First-principles data

crystal	case	method	remark	result
dimerized Si(100)-(2×1) slab with one Si–OH and one Si–H bond per dimer (all Si–OH on the same side of the row)	band of the symmetric Mo-O stretch of O bonded to Mo (one mode per cell) at the reacting site after the step O-H* + MoO2Cl2 → O-MoO2Cl* + HCl, simulation cell of 1.2 nm²	DFT (PBEsol)	not checked against measurements; the product may have lower forms; rough, from few k-points	IR band intensity per simulation cell (sum over both field directions parallel to the surface) 150 km/mol
amorphous SiO2 with 4.1 OH per nm²	band of the skeletal bend at N bonded to two C and Hf (mixed with the torsion of CH3 bonded to N; torsion of CH3 bonded to C; one mode per cell) at the reacting site before the step O-H* + O-Hf(NEtMe)3* → (O)2Hf(NEtMe)2* + HNEtMe (earlier: Hf(NEtMe)4 binds at O-H and loses NEtMe as HNEtMe), 1.5 nm² cell	rev-vdW-DF2	not checked against measurements; one small patch, and a learned potential made the glass; less sure, as it couples to atoms that were held	out-of-plane IR intensity per cell 16 km/mol